{"formula": "Cr1 Cu8", "sg": "I4/mmm, tetragonal", "case": "(100)-oriented surface, 7.6 Å thick film", "xc": "HISS", "remark": "doubtful", "average DOS within approximately ±0.2 eV of the Fermi level [states/eV per atom]": 0.285, "spin polarization P close to the Fermi level [%]": -8.71}
{"formula": "La2Ni3Si2", "sg": "C2/m", "case": "(001) surface, 11.9 Å film", "xc": "r²SCAN", "average DOS within approximately ±0.2 eV of the Fermi level [states/eV per atom]": 0.662}
{"formula": "Ag1 Au2 Ga2 Sc1", "sg": "P-3m1, trigonal", "case": "(11-20)-oriented surface, 4.4 Å thick film", "xc": "r²SCAN+SOC", "average DOS within approximately ±0.2 eV of the Fermi level [states/eV per atom]": 0.553}
{"formula": "monoclinic NiTi", "case": "(100)-oriented surface, 11.3 Å thick film", "xc": "DFT-LDA", "average DOS within approximately ±0.2 eV of the Fermi level [states/eV per atom]": 0.980}
{"formula": "NiPS", "sg": "P21/c", "case": "(001) surface, 10.9 Å film", "xc": "r²SCAN+rVV10", "average DOS within approximately ±0.2 eV of the Fermi level [states/eV per atom]": 0.473}
{"formula": "Rh1 S2 Te1", "sg": "R-3m, rhombohedral", "case": "(11-20)-oriented surface, 10.6 Å thick film", "xc": "r²SCAN+SOC", "average DOS within approximately ±0.2 eV of the Fermi level [states/eV per atom]": 0.378}
{"formula": "Cu2 Mn1 Pt1", "sg": "I4/mmm, tetragonal", "case": "(100)-oriented surface, 7.4 Å thick film", "xc": "r²SCAN", "average DOS within approximately ±0.2 eV of the Fermi level [states/eV per atom]": 0.345, "spin polarization P close to the Fermi level [%]": -25.24, "largest local magnetic moment (spin contribution) [μB]": 4.359}
{"formula": "Hf5Te4", "sg": "I4/m", "xc": "r²SCAN+D3(BJ)", "average DOS within approximately ±0.2 eV of the Fermi level [states/eV per atom]": 0.545}
{"formula": "Pt1 Te1", "sg": "P6_3/mmc, hexagonal", "case": "(10-10)-oriented surface, 14.6 Å thick film", "xc": "r²SCAN", "average DOS within approximately ±0.2 eV of the Fermi level [states/eV per atom]": 0.526}
{"formula": "Hf1 O1 Ti2", "sg": "Cmmm, orthorhombic", "case": "(100)-oriented surface, 6.9 Å thick film", "xc": "GGA-PBEsol", "average DOS within approximately ±0.2 eV of the Fermi level [states/eV per atom]": 1.156}
{"formula": "Co1 Ni4", "sg": "I4/m, tetragonal", "xc": "HSE", "average DOS within approximately ±0.2 eV of the Fermi level [states/eV per atom]": 0.294, "spin polarization P close to the Fermi level [%]": -31.49, "largest local magnetic moment (spin contribution) [μB]": 2.147}
{"formula": "Co1 Ge2 Hf1", "sg": "P4/nmm, tetragonal", "case": "(101)-oriented surface, 10.4 Å thick film", "xc": "GAM", "average DOS within approximately ±0.2 eV of the Fermi level [states/eV per atom]": 0.663}
{"formula": "Hf1 Ir1 Pd1 Sc1", "sg": "F-43m, cubic", "case": "(110)-oriented surface, 4.6 Å thick film", "xc": "MVS", "average DOS within approximately ±0.2 eV of the Fermi level [states/eV per atom]": 0.724}
{"formula": "Ga1 In8 Pt3", "sg": "Pm-3m, cubic", "case": "(111)-oriented surface, 3.7 Å thick film", "xc": "rev-vdW-DF2", "remark": "doubtful", "average DOS within approximately ±0.2 eV of the Fermi level [states/eV per atom]": 0.617}
{"formula": "alpha-Ti", "sg": "P63/mmc", "case": "(10-11) surface, 15.4 Å film", "xc": "GGA-PBEsol", "average DOS within approximately ±0.2 eV of the Fermi level [states/eV per atom]": 1.487}
{"formula": "Al6 Co1 Ga2", "sg": "Immm, orthorhombic", "case": "(001)-oriented surface, 12.4 Å thick film", "xc": "HSE", "average DOS within approximately ±0.2 eV of the Fermi level [states/eV per atom]": 0.287}